Calculated properties

r2SCAN meta-GGA predicts that the (20-1) facet of monoclinic Y<sub>2</sub>PtGe (P2<sub>1</sub>/m) has a surface energy per unit area of 1.26 J m⁻².

r2SCAN+rVV10 predicts that the (100) facet of cubic CsCuTeS<sub>3</sub> (P2<sub>1</sub>3) (remark: about 0.4 eV less on a face of like energy) has a χ (semilocal DFT) of 3.45 eV and an IE (semilocal DFT) of 5.45 eV.

r2SCAN+rVV10 gives the (001) facet of monoclinic ScGeTe<sub>3</sub> (P2<sub>1</sub>/m) a workfunction of 5.49 eV.

HSE06 with spin-orbit coupling where it matters, at 300 K gives rhombohedral Y<sub>3</sub>ScO<sub>6</sub> (R-3) a m*<sub>DOS</sub>,e (HSE06) of 0.52 m0.

r2SCAN meta-GGA gives orthorhombic perovskite gadolinium orthogallate a B<sub>0</sub> of 196 GPa.

r2SCAN meta-GGA predicts that orthorhombic ScPtGe (Pnma) has a B<sub>0</sub> of 148 GPa.

r2SCAN+rVV10 gives the (001) facet of orthorhombic Sr<sub>3</sub>AlSb<sub>3</sub> (Cmce) a surface energy per unit area of 0.46 J m⁻².

an optimally tuned hybrid (PBE-based) predicts that orthorhombic ZnSnN2 (Pna21) has a SR exact-exchange weight from optimal tuning of 19.3 % and a position variance ⟨r²⟩ − ⟨r⟩² of the tuning Wannier function of 1.57 Å².

r2SCAN+rVV10 gives orthorhombic Cu<sub>2</sub>SnTe<sub>2</sub>S (Imm2) a ρ of 5.85 g/cc, an E<sub>compound</sub> − E<sub>competing</sub> phases of 44 meV atom⁻¹, an energy of cohesion of 3.52 eV atom⁻¹ and a density of states at the Fermi energy of 0.17 per eV per atom.

r2SCAN+DMFT at 600 K with a fixed double counting, paramagnetic predicts that hexagonal W<sub>2</sub>Mn<sub>3</sub>Si (P6<sub>3</sub>/mmc) (double counting: fixed, kelvin: 600) has a band gap of the paramagnetic state from DMFT of 0.0 eV.

r2SCAN meta-GGA predicts that tetragonal tristrontium silicate (I4/mcm) has an enthalpy of formation of -3.22 eV atom⁻¹.

r2SCAN meta-GGA gives Y3Cu4Si4 (Immm) a root-mean-square band velocity at E<sub>F</sub> of 5.72 10⁵ m/s, a plasma frequency along the a axis of 3.89 eV, a plasma frequency along the b axis of 2.92 eV and a plasma frequency along the c axis of 2.43 eV.